Computed values

r2SCAN run on SnAl12Sr8O24(110) slab [Pm-3m] finished: work function φ = 3.46 eV